Computed values

We ran r2SCAN on orthorhombic Bi2GaReO8 (Amm2) (remark: without LO-TO splitting) and found that its highest phonon wavenumber at q = 0 (without LO–TO splitting) is 993 cm^-1.
When tetragonal LiScSe2 (I4_1/amd) is calculated with r2SCAN+rVV10, the static relative permittivity is 23.7.
When tetragonal TlCu4Se3 (P4/mmm) is calculated with isotropic Eliashberg theory in r2SCAN, the superconducting transition temperature from isotropic Eliashberg theory is 0.0 K.
We ran r2SCAN on orthorhombic Nb2Be3 (Fdd2) and found that its magnetization M is 0.00 μB per atom.
When orthorhombic In3AsSe3 (Pmm2) is calculated with r2SCAN+rVV10, the density ρ is 5.33 g/cc, the energy above the convex hull of competing phases is 19 meV per atom and the E_coh per atom is 3.29 eV/atom.
We ran r2SCAN+rVV10 with independent particles and HSE06's gap, at long wavelengths on monoclinic Ag5Hg4P8Cl5 (C2/m) and found that its Δn(ω→0) in the IPA is 0.214 and its zero-frequency IPA refractive index n(0) is 2.70.
When monoclinic LuSeCl (P2_1/m) is calculated with PBE, the average volume per atom is 33.7 Å³ per atom.
When Cs2C2 (Immm) is calculated with G0W0 with spin-orbit coupling, the theoretical bandgap energy is 5.01 eV.
When Cd2At2IO9(IO3) (P21) is calculated with G0W0 with spin-orbit coupling, the theoretical bandgap energy is 4.03 eV.
We ran r2SCAN on hexagonal KBeP (P6_3/mmc) and found that its electronic contribution to the dielectric constant from r2SCAN is 5.70.
When cubic Sc3MgO (Pm-3m) is calculated with r2SCAN, the theoretical bandgap energy is 0.00 eV.
We ran r2SCAN on hexagonal BCl3 (P6_3/m) and found that its ΔEf is -1.12 eV/atom.
When Sn5Sb4Te3 (P3m1) (no spin) is calculated with r2SCAN+rVV10, the theoretical bandgap energy is 0.00 eV.
We ran r2SCAN on LaCo3Ni2 (P6/mmm) and found that its rms group velocity of electrons at the Fermi energy is 3.32 10⁵ m/s and its ω_p²(majority spin) − ω_p²(minority spin) is 3.7 eV².
When orthorhombic NaSc4Se5 (Immm) is calculated with r2SCAN+rVV10, from the optical spectrum, the ωp,intra is 3.70 eV.
We ran r2SCAN on Mg4As2N (I4/mmm) and found that its density ρ is 3.68 g/cc, its energy above the convex hull of competing phases is 110 meV per atom, its E_coh per atom is 3.20 eV/atom and its N(EF) is 0.51 per eV per atom.